DFT results

| Formula | Space group | System | Method | Remark | Result |
|---|---|---|---|---|---|
| Rh5PtAl6 | C2/m | Pb substituting for Al (next to 6 Al, 2 Pt and 6 Rh), 1 in 18 | HSE06 | - | ΔE_sub 3.7 eV |
| barium cobalt gold phosphide (BaCoAuP) | P4/nmm | (100) facet, 7.6 Å thick film | PBEsol | - | E_vac − E_F 3.3 eV |
| CuAlSTe | Cc | (010) surface, 11.9 Å film | PBEsol | - | conduction band minimum below the vacuum level 4.4 eV |
| Pt3Au | Pmmm | (110) surface, 4.6 Å film | PBEsol | - | E_vac − E_F 5.7 eV |
| indium gallium tungsten oxide (In3Ga3WO12) | R3 | neutral Ga monovacancy (VGa), 38-atom supercell | HSE06 | - | mean outward relaxation of the nearest neighbours around the defect 0.288 Å; displacement d_max of the most displaced host atom 0.721 Å |
| Ga8P2As3Sb3 | P3m1 | neutral Ga vacancy (site 7 of 8), 48-atom cell, from the pure elements | r2SCAN | - | E_f 3.8 eV |
| intermetallic Sc2Cu3Al | P63/mmc | neutral Al monovacancy (VAl), 36-atom supercell, elemental reference states | r2SCAN | - | E_f 2.8 eV |
| indium gallium aluminum antimonide (In2Ga3Al3Sb8) | P1 | Sn-on-Sb substitution (SnSb) (site 6 of 8), 1 out of 16 | LDA | doubtful: it includes the strain energy of another functional's geometry | ΔE_sub 0.6 eV |
| Fr2BiF6 | P-3m1 | (10-11) surface, 7.6 Å film | HSE06 | - | E_vac − E_F 6.4 eV |
| intermetallic PtAg3(11-20) surface | R-3m | 4.2 Å thick film | PBEsol | - | E_vac − E_F 4.6 eV |
| intermetallic SrCa3Zn2 | P4/mmm | - | r2SCAN-L | - | average DOS within approximately ±0.2 eV of the Fermi level 0.840 states/eV per atom |
| Sc2SbBi | Pbcm | - | PET-OMat-S (machine-learned potential) | - | V/N 27 Å^3/atom |